HSE06 run on ZrTaPt [No. 129] (remark: without LO-TO splitting) finished: highest phonon wavenumber at q = 0 (without LO–TO splitting) = 208 cm-1
CHGNet 0.3.0 (machine-learned potential) run on stannite Cu2ZnGeS4, ε_biax = -1% in the (001) plane (remark: without LO-TO splitting) finished: highest phonon wavenumber at q = 0 (without LO–TO splitting) = 267 cm-1
SevenNet-0 (machine-learned potential) run on W3Si4 [I4/mmm] (remark: without LO-TO splitting) finished: highest phonon wavenumber at q = 0 (without LO–TO splitting) = 356 cm-1
SevenNet-0 (machine-learned potential) run on MnN [No. 189] (remark: without LO-TO splitting) finished: highest phonon wavenumber at q = 0 (without LO–TO splitting) = 530 cm-1
PBEsol run on MgCo2In [No. 225] (remark: without LO-TO splitting) finished: highest phonon wavenumber at q = 0 (without LO–TO splitting) = 308 cm-1
r2SCAN run on Pb3CdSe4 [No. 12] (remark: without LO-TO splitting) finished: highest phonon wavenumber at q = 0 (without LO–TO splitting) = 152 cm-1
PET-MAD-S 1.6 (machine-learned potential) run on Fe6AlGaSi4 [No. 139], [001] axis strained uniaxially by +1.5% (remark: without LO-TO splitting) finished: highest phonon wavenumber at q = 0 (without LO–TO splitting) = 432 cm-1
r²SCAN+D3(BJ) run on ordered NbSe1.5Te0.5 [No. 187] (remark: without LO-TO splitting) finished: highest phonon wavenumber at q = 0 (without LO–TO splitting) = 291 cm-1